Computed values

NaAg3HfS4 (space group P-43m)
functional: MVS
calculated direct band gap: 2.639 eV

orthorhombic Pt2B (space group Pnnm, orthorhombic)
functional: hybrid DFT (HSE06)
enthalpy of formation: -0.37 eV/atom

orthorhombic PtRu3Zr2Si3 (space group Amm2, orthorhombic)
functional: HSE12
mean density of states in a window of roughly ±0.2 eV centred on EF: 0.348 states/eV per atom

cubic Co3TiB (space group Pm-3m, cubic), lattice parameters set to ZrCo3B values
functional: rSCAN
total magnetic moment per atom: 0.58 μ_B/atom

hexagonal Al3Cu3Ni2 (space group P-62m, hexagonal)
functional: EAM (force field)
arithmetic mean of the Voigt and Reuss shear moduli: 16.83 GPa
modulus of elasticity (Hill average): 47.50 GPa
c11: 99.13 GPa
c12: 88.16 GPa
c13: 73.44 GPa
c33: 133.2 GPa

Pd2B (space group C2/m)
functional: DFT (r2SCAN)
mean density of states in a window of roughly ±0.2 eV centred on EF: 0.340 states/eV per atom
directionally averaged bare plasma frequency: 5.654 eV
directionally averaged resistivity–mean free path product: 10.51 10⁻¹⁶ Ω m²

monoclinic LuBrI2 (space group P21/m, monoclinic), lattice parameters set to LaBrI2 values
functional: r2SCAN+D3(BJ)
remark: without LO-TO splitting
highest-frequency Γ mode without LO–TO splitting: 138 cm^-1

orthorhombic HfNAt (space group Pmmn, orthorhombic)
functional: r2SCAN+D3(BJ)
atomic volume: 24.9 Å3/atom

rhombohedral TaScCa2O6 (space group R-3, rhombohedral)
functional: r2SCAN+D3(BJ)-ATM
calculated band gap: 4.28 eV

tetragonal PdKNaH2 (space group I4mm, tetragonal)
functional: DFT-PBEsol
remark: without LO-TO splitting
highest-frequency Γ mode without LO–TO splitting: 1748 cm^-1

ZnCdTe2 (space group P3m1)
functional: vdW-DF3-opt1
atomic volume: 33.3 Å3/atom

Ag2Al2TeSe3 (space group C2)
functional: HSE12s
calculated direct band gap: 2.285 eV

Cs2KRbPt2C4 (space group Cm), -2% biaxial strain in the (010) plane
functional: hybrid DFT (HSE06)
remark: without LO-TO splitting
highest-frequency Γ mode without LO–TO splitting: 1953 cm^-1

Ba3MgO (space group Pm-3m), -2% biaxial strain in the (001) plane
functional: hybrid DFT (HSE06)
calculated band gap: 0.00 eV

trigonal SnSi3 (space group P3m1, trigonal), +1.5% biaxial strain parallel to (0001)
functional: GFN1-xTB (tight binding)
E_strained − E_unstrained: 4.487 meV/atom
mean in-plane stress σ∥ (positive = tensile): 1.999 GPa

cubic AuMg2As (space group Fm-3m, cubic)
functional: MACE-MPA-0 (machine-learned potential)
atomic volume: 19.0 Å3/atom